Compound & Case & Method & Remark & Overall reaction energy per atom removed [eV] \\
\hline
(011̄2) surface of α-AlF₃ at its pentacoordinate site & reaction Al* + 3 F* + C2H6(g) → Al vacancy + AlF2(C2H5)(g) + HF(g) at a top Al atom (originally bonded to 5 F), 1.92 nm² cell & RPBE//r²SCAN+rVV10 & r2SCAN+rVV10 missed its lab check on which materials etch & 4.98 \\